{"formula": "KTaF6 (potassium hexafluorotantalate)", "sg": "R-3, #148", "xc": "EV93", "average ε_∞": 1.718, "mean long-wavelength refractive index": 1.311, "n_e − n_o": 0.000}
{"formula": "B2 VRu", "case": "biaxially strained by -3% in the (111) plane", "xc": "SCAN+rVV10", "electronic density of states near the Fermi level (within about 0.2 eV) [states/eV per atom]": 1.385, "mean carrier speed at the Fermi energy [10⁵ m/s]": 3.447, "strain-induced change in total energy [meV per atom]": 30.56, "⟨σ_∥⟩ (tension positive) [GPa]": -14.39}
{"formula": "K4AuICl2", "sg": "P2/m", "xc": "r2SCAN+SOC", "electron effective mass [m₀]": 0.62}
{"formula": "Cu2HgPbSe2Te2", "sg": "Fmm2, #42", "xc": "DFT (r2SCAN)", "lowest zone-center optical phonon frequency (negative if imaginary) [1/cm]": 35.44}
{"formula": "Hf4PtCo", "sg": "P4/mmm, #123", "xc": "MACE-MPA-0 (machine-learned potential)", "bulk modulus B_0 [GPa]": 138}
{"formula": "Cu2SiSTeSe", "sg": "P21, #4", "xc": "AM05", "remark": "doubtful: it includes the strain energy of another functional's geometry", "heat of formation [eV/atom]": -0.21}
{"formula": "BaMg3Te4", "sg": "P4/mmm, #123", "xc": "DFT (LDA)", "remark": "doubtful: the gap is so narrow that the bands may be crossed or inverted", "calculated E_g [eV]": 0.06}
{"formula": "CuZnAs", "sg": "P63mc, #186", "xc": "SOGGA", "lowest zone-center optical phonon frequency (negative if imaginary) [1/cm]": 19.40}
{"formula": "Ta2TiC3", "sg": "I4/mmm, #139", "xc": "vdW-DF2", "V/N [Å³ per atom]": 11.5}
{"formula": "Nb4Mo3Ir", "sg": "Pmmm, #47", "xc": "optB86b-vdW", "electronic density of states near the Fermi level (within about 0.2 eV) [states/eV per atom]": 0.612}
{"formula": "InB3As4", "sg": "R3m, #160", "case": "P = 10 GPa", "xc": "DFT (r2SCAN)", "lattice parameter a [angstrom]": 3.240, "cell length c [angstrom]": 40.15, "crystal density [g/cc]": 6.098, "avg. NN distance r_NN [angstrom]": 2.085}
{"formula": "Pt (platinum)", "case": "+1% [111] uniaxial strain", "xc": "r2SCAN+rVV10", "ρλ perpendicular to the c-axis [10⁻¹⁶ Ω m²]": 3.472, "ρ_0λ along c [10⁻¹⁶ Ω m²]": 3.731, "strain-induced change in total energy [meV per atom]": 0.788, "uniaxial stress σ (positive in tension) [GPa]": 1.794}
{"formula": "Sr2BiSbO6", "sg": "R-3, #148", "case": "P = 2 GPa", "xc": "SevenNet-0 (machine-learned potential)", "V/N [Å³ per atom]": 15.0}
{"formula": "KBa2O6At", "sg": "R-3, #148", "xc": "DFT (r2SCAN)", "calculated E_g (direct) [eV]": 2.343}
{"formula": "Sb2S2Se", "sg": "R-3m, #166", "case": "biaxially strained by -1.5% in the (0001) plane", "xc": "PET-MAD-S 1.6+D3(BJ) (machine-learned potential)", "lowest zone-center optical phonon frequency (negative if imaginary) [1/cm]": 56.37}
{"formula": "Nb5Sn", "sg": "Cmmm, #65", "xc": "MACE-MPA-0 (machine-learned potential)", "bulk modulus B_0 [GPa]": 179}